Computed values

According to HSE06-D3//r²SCAN+rVV10, SiMe4 adsorbed on 4H-SiC(0001), with one H on each top Si atom (coverage 1.02 per nm², intact) (remark: not checked against measurements) has an adsorption energy (negative if bound) of -0.39 eV.

According to rev-vdW-DF2, N(ads) on bare ZrN(100), atomic adsorption (adsorbate loading of 0.73 per nm²) (remark: the same calculation in r2SCAN+rVV10 missed its lab check) has an adsorption energy (negative if bound) of -4.58 eV and an energy of adsorption from half an isolated N₂ molecule of 0.58 eV.

At the ωB97M-V//r²SCAN+rVV10 level, CO adsorbate on a hydroxylated monoclinic ZrO₂(001) surface with a bridging OH coverage of 7.5 per nm² (coverage 0.93 × 10¹⁴ cm⁻², molecular state) (remark: not checked against measurements) shows an adsorption energy (negative if bound) of -0.34 eV.

According to rev-vdW-DF2, surface-bound AlCl₂F on aluminum-terminated Ni₂Al₃(101̄1) (remark: this method missed its lab check) has an adsorption energy E_ads (negative = bound) of -2.58 eV and an E_form using solid Al and HCl, HF and H₂ gases as references of -5.82 eV.

At the RPBE-D3//r²SCAN+rVV10 level, SiMe3(NMe2) adsorbed on chlorinated α-Al2O3(0001), with 5.1 terminal Cl and 5.1 bridging OH per nm² (coverage 0.73 × 10¹⁴ cm⁻², molecular state) (remark: not checked against measurements) shows an adsorption energy (negative if bound) of -0.34 eV.

According to optB88-vdW//rev-vdW-DF2, Si₂H₆ on the Co/Si-terminated (100) facet of CoSi after preadsorption of 1.9 Cp rings per nm² (A = 1.56 nm²) (remark: the same calculation in rev-vdW-DF2 missed its lab check on clean surfaces; it may split as it lands) has an adsorption energy E_ads (negative = bound) of -2.15 eV.

According to rev-vdW-DF2, CHCCHCCF₂ adsorbed on Al/Cu-terminated θ-CuAl₂(101) (remark: this method missed its lab check) has an adsorption energy E_ads (negative = bound) of -3.09 eV and a formation energy E_f with respect to gaseous CH₄, HF and H₂ of 8.11 eV.

At the optB88-vdW//rev-vdW-DF2 level, surface-bound SiHBr₃ on silicon-terminated Mo₅Si₃(110) (remark: the same calculation in rev-vdW-DF2 missed its lab check) shows an adsorption energy E_ads (negative = bound) of -0.63 eV and a formation energy E_f with respect to gaseous HBr, SiH₄ and H₂ of -2.99 eV.

According to optB88-vdW//rev-vdW-DF2, SiH₃Cl adsorbate on the Si-terminated (111) surface of CoSi₂ precovered with 4.0 C₅H₅ per nm² (A = 1.49 nm²) (remark: the same calculation in rev-vdW-DF2 missed its lab check on clean surfaces; the layer has a lower arrangement that the search missed) has an adsorption energy E_ads (negative = bound) of -0.50 eV.

At the vdW-DF2 level, NO on θ-TaN(0001) capped by one full layer of NH standing in for the next N layer (coverage 1.12 × 10¹⁴ cm⁻², molecular state) (remark: not checked against measurements; an idealized termination; a bond of the surface opens) shows an adsorption energy (negative if bound) of 0.03 eV.

According to r²SCAN+rVV10, SiMe3(NMe2) adsorbed on α-cristobalite SiO2(101) with 4.9 NH2 per nm² (coverage 0.61 × 10¹⁴ cm⁻², molecular state) (remark: not checked against measurements; the surface is metastable, as it has a lower form) has an adsorption energy (negative if bound) of -0.66 eV.

At the optB88-vdW//rev-vdW-DF2 level, Ir(Me-amd)(CO)2 adsorbed on Ir(111) precovered with 1.9 Me-amd per nm² (1.61 nm² cell, Me-amd: N,N'-dimethylacetamidinate) (remark: the same calculation in rev-vdW-DF2 missed its lab check on clean surfaces) shows an adsorption energy E_ads (negative = bound) of -3.11 eV and an adsorption energy difference from the bare surface (positive if weaker) of 0.25 eV.

According to HSE06-D3//r²SCAN+rVV10, CoCp2 adsorbed on Si(100)-(2×1), with one NH2 and one H on each dimer, and every NH2 on the same side of the row (coverage 0.85 × 10¹⁴ cm⁻², molecular state) (remark: not checked against measurements) has an adsorption energy (negative if bound) of -0.67 eV.

At the r²SCAN+rVV10//rev-vdW-DF2 level, H₂ adsorbed at Ru(0001) with 3.1 nm⁻² of pre-adsorbed Me-amd (1.59 nm² cell, Me-amd: N,N'-dimethylacetamidinate) (remark: the same calculation in rev-vdW-DF2 missed its lab check on clean surfaces; an adsorbed state may be short-lived) shows an adsorption energy E_ads (negative = bound) of -0.50 eV.

At the rev-vdW-DF2//r²SCAN+rVV10 level, Si(OEt)4 adsorbed on hydroxylated wurtzite ZnO(0001), with 5.6 bridging OH per nm² (coverage 0.92 per nm², intact) (remark: not checked against measurements; the slab has an unscreened polarization field; a bond of the surface opens) shows an adsorption energy (negative if bound) of -1.73 eV.

According to optB88-vdW//rev-vdW-DF2, SiH3CH3 adsorbed on Si-terminated IrSi(011) (axes b < a < c) precovered with 4.4 PF3 per nm² (A = 1.57 nm²) (remark: the same calculation in rev-vdW-DF2 missed its lab check on clean surfaces) has an adsorption energy E_ads (negative = bound) of -0.39 eV.

At the ωB97M-V//r²SCAN+rVV10 level, BF₃ adsorbed on single-layer WSe₂ without a substrate (coverage 0.66 × 10¹⁴ cm⁻², molecular state) (remark: not checked against measurements) shows an adsorption energy (negative if bound) of -0.25 eV.

At the optB88-vdW//rev-vdW-DF2 level, N2H4 adsorbed on Mo(321) precovered with 6.3 Br per nm² (1.11 nm² cell) (remark: the same calculation in rev-vdW-DF2 missed its lab check on clean surfaces) shows an adsorption energy E_ads (negative = bound) of -1.54 eV and an adsorption energy difference from the bare surface (positive if weaker) of 0.31 eV.

At the RPBE//rev-vdW-DF2 level, a H₂ adsorbate on Al-terminated Al₃Ti(110) bearing 11.4 Cl atoms nm⁻² (A = 1.4 nm²) (remark: the same calculation in rev-vdW-DF2 missed its lab check on clean surfaces; the surface itself rearranges; an adsorbed state may be short-lived; the layer has a lower arrangement that the search missed; may include a further rebuilding of the surface) shows an adsorption energy E_ads (negative = bound) of 0.02 eV and an adsorption energy difference from the bare surface (positive if weaker) of 0.01 eV.

At the ωB97M-V//r²SCAN+rVV10 level, clean beta-phase Si₃N₄(0001) substrate after HCOOH adsorption (coverage 0.67 × 10¹⁴ cm⁻², molecular state) (remark: not checked against measurements; the surface is metastable, as it has a lower form; at best metastable, as a reacted form is lower in r2SCAN+rVV10) shows an adsorption energy (negative if bound) of -2.85 eV.

According to r²SCAN+rVV10//rev-vdW-DF2, ScBr₃ on Al/Sc-terminated Al₃Sc(111) with 10.3 preadsorbed H atoms/nm² (A = 1.16 nm²) (remark: the same calculation in rev-vdW-DF2 missed its lab check on clean surfaces) has an adsorption energy E_ads (negative = bound) of -2.67 eV and an adsorption energy difference from the bare surface (positive if weaker) of 0.69 eV.

At the r²SCAN+rVV10 level, MoO2Cl2 adsorbed on GaN(0001), with three Cl for every four top Ga atoms (coverage 0.95 per nm², intact) (remark: not checked against measurements; distant slab atoms move, so it may depend on the cell's size; the slab has an unscreened polarization field) shows an adsorption energy (negative if bound) of -0.71 eV.

At the HSE06-D3//r²SCAN+rVV10 level, the SiH₃(NiPr₂) + bare rutile TiO₂(110) system (coverage 0.87 × 10¹⁴ cm⁻², molecular state) (remark: not checked against measurements; depends on the slab's thickness; at best metastable, as a reacted form is lower in r2SCAN+rVV10) shows an adsorption energy (negative if bound) of -1.23 eV.

According to ωB97M-V//r²SCAN+rVV10, BF3 adsorbed on bare hexagonal La2O3(0001) (coverage 0.83 per nm², intact) (remark: not checked against measurements) has an adsorption energy (negative if bound) of -2.64 eV.

At the optB88-vdW//rev-vdW-DF2 level, Al(CH3)2Cl adsorbed on Al/Ni-terminated NiAl(110) precovered with 7.5 CH3 per nm² (0.94 nm² cell) (remark: the same calculation in rev-vdW-DF2 missed its lab check on clean surfaces; an adsorbed state may be short-lived; the layer has a lower arrangement that the search missed) shows an adsorption energy E_ads (negative = bound) of -0.71 eV.

At the RPBE-D3//r²SCAN+rVV10 level, AlMe2(OiPr) adsorbed on bare In0.5Ga0.5As(110) (coverage 0.51 per nm², intact) (remark: the same calculation in r2SCAN+rVV10 missed its lab check; the alloy is an ordered stand-in; counts from the monomer, though the vapour can be largely dimers) shows an adsorption energy (negative if bound) of -1.40 eV.

According to r²SCAN+rVV10//rev-vdW-DF2, a HF adsorbate on Al-terminated RuAl(100) bearing 14.9 F atoms nm⁻² (A = 1.07 nm²) (remark: the same calculation in rev-vdW-DF2 missed its lab check on clean surfaces; the surface itself rearranges) has an adsorption energy E_ads (negative = bound) of -0.37 eV.

According to optB88-vdW//rev-vdW-DF2, HF adsorbed on Al-terminated γ-TiAl(110) precovered with 21.2 F per nm² (1.37 nm² cell) (remark: the same calculation in rev-vdW-DF2 missed its lab check on clean surfaces; the surface itself rearranges; an adsorbed state may be short-lived; the layer has a lower arrangement that the search missed; may include a further rebuilding of the surface; the layer is metastable) has an adsorption energy E_ads (negative = bound) of -0.63 eV.

At the rev-vdW-DF2//r²SCAN+rVV10 level, BuSH adsorbed on bare monoclinic HfO2(-111) (coverage 0.76 per nm², intact) (remark: not checked against measurements) shows an adsorption energy (negative if bound) of -1.16 eV.

According to RPBE//rev-vdW-DF2, Rh(CH₂CHCH₂)(CO)₂ adsorbed on H-precovered Rh(211) with 11.2 H atoms per nm² (A = 1.07 nm²) (remark: the same calculation in rev-vdW-DF2 missed its lab check on clean surfaces) has an adsorption energy E_ads (negative = bound) of -1.12 eV.

At the RPBE-D3//r²SCAN+rVV10 level, C₂H₄ on the (111) face of fluorinated bixbyite Y₂O₃ with 3.1 bridging F/nm² (coverage 0.52 × 10¹⁴ cm⁻², molecular state) (remark: not checked against measurements) shows an adsorption energy (negative if bound) of -0.55 eV.

At the r²SCAN+rVV10//rev-vdW-DF2 level, SiH₄ on Si-terminated Mo₃Si(110) with 8.9 preadsorbed Si atoms per nm² (A = 1.35 nm²) (remark: the same calculation in rev-vdW-DF2 missed its lab check on clean surfaces) shows an adsorption energy E_ads (negative = bound) of -0.27 eV.